gas-phase dissociative electron attachment e⁻ + SiF(NMe2)3 → SiF(NMe2)2⁻ + NMe2 / B2GP-PLYP-D3(BJ)//ωB97X-D3(BJ) (remark: not checked against measurements) / reaction threshold energy from thermochemistry at 0 K 3.11 eV
amorphous Al2O3 with 7.2×10¹⁴ OH/cm², reaction Hf(NO3)4 → Hf(NO3)3* + NO3*, 1.11 nm² cell / rev-vdW-DF2//r2SCAN+rVV10 (remark: r2SCAN+rVV10 missed its lab check on barriers; a lower path may exist; one patch of a glass that a learned potential made; other bonds change too; the slab has a lower form) / transition-state energy relative to the separated reactants -0.29 eV
C diffusion along the Σ9 (221)[1-10] STGB in fcc Rh / r²SCAN (remark: this method missed its lab check) / energy difference between substitutional C and the most stable state of C there 1.27 eV / excess energy of C on an interstitial site over the most favorable C configuration there 0.00 eV
the aqueous cleavage of the Si-O bond of Si(NH2)2(OH)-OSiH3 (a cluster model of silicon oxynitride) by HF2⁻, 3 further explicit waters, etchant at 1 mol/L, associative path / ωB97M-V/SMD//B3LYP-D4 (remark: this method missed its lab check; the change with temperature is unreliable; probably overstates the barrier, as another protonated group would leave first) / activation free energy at 80 °C (largest rise from the reactants or any earlier minimum) 72.7 kJ/mol / log10 of the per-bond transition state theory rate in s⁻¹ at 80 °C in 1 M etchant 2.1
SiICH2CHCH2 adsorbed on Co/Si-terminated CoSi2(110) / RPBE//rev-vdW-DF2 (remark: the same calculation in rev-vdW-DF2 missed its lab check; the surface itself rearranges) / formation energy (gas-phase reference states: CH4, SiH4, HI, H2) 1.94 eV
gas-phase dissociative ionization e⁻ + MoCpCl(CO)2 → MoCpCl(CO)⁺ + CO + 2 e⁻ / r2SCAN-D4//ωB97X-D3(BJ) (remark: not checked against measurements; a ground state's spin is unsure) / reaction threshold energy from thermochemistry at 0 K 8.69 eV
the gas-phase reaction SiMe → Si + Me / a collision-limit estimate on CCSD(T)//PBE0-D3(BJ) (remark: not checked against measurements) / upper-limit estimate of log10(k∞ / s⁻¹) at T = 200 °C -15.3 / upper-limit estimate of log10(k∞ / s⁻¹) at T = 300 °C -9.8 / upper-limit estimate of log10(k∞ / s⁻¹) at T = 400 °C -5.9
conversion of adsorbed MoH2 and adsorbed hydrogen into adsorbed MoH and adsorbed H2 on Mo(110) / RPBE//rev-vdW-DF2 (remark: this method puts whole depositions too far uphill) / ΔE of reaction with adsorbates at infinite separation 0.97 eV